Calculated properties

MACE-MPA-0+D3(BJ) (machine-learned potential) predicts that In2SnTeO8 in Cmmm (at p = 2 GPa) (remark: without LO-TO splitting) has an ω_max(Γ) of 732 cm-1.
DFT-PBEsol predicts that delta-AuSn in P63/mmc (remark: without LO-TO splitting) has an ω_max(Γ) of 163 cm-1.
DFT-r2SCAN predicts that ordered Cd0.5Hg0.5S in R3m (remark: without LO-TO splitting) has an ω_max(Γ) of 291 cm-1.
DFT-PBEsol gives ordered AlTe0.5S0.5 in R3m (remark: without LO-TO splitting) an ω_max(Γ) of 332 cm-1.
DFT-HSE06 predicts that BaCu2P2 in P4/nmm (remark: without LO-TO splitting) has an ω_max(Γ) of 263 cm-1.
DFT-r2SCAN predicts that BaZrN2 in P4/nmm (remark: without LO-TO splitting) has an ω_max(Γ) of 713 cm-1.
r2SCAN+D3(BJ) predicts that ZrTe2 (zirconium(IV) telluride) in R-3m (at p = 3 GPa) (remark: without LO-TO splitting) has an ω_max(Γ) of 229 cm-1.
WC predicts that KNa2AuSe2 in Pnnm (remark: doubtful: it relaxed to a cell whose proportions differ from the given one's by over 8%; without LO-TO splitting) has an ω_max(Γ) of 237 cm-1.
DFT-r2SCAN predicts that Cd4HgS5 in I-4 (remark: without LO-TO splitting) has an ω_max(Γ) of 288 cm-1.
DFT-PBEsol predicts that Ca2ThS4 in Cmmm (-4.5% uniaxial strain along [001], other dimensions held) (remark: without LO-TO splitting) has an ω_max(Γ) of 287 cm-1.
DFT-r2SCAN gives Cd3Hg3SeTe5 in Pmm2 (remark: without LO-TO splitting) an ω_max(Γ) of 163 cm-1.
DFT-r2SCAN gives ordered In0.75Ga0.25Sb in Amm2 (remark: without LO-TO splitting) an ω_max(Γ) of 194 cm-1.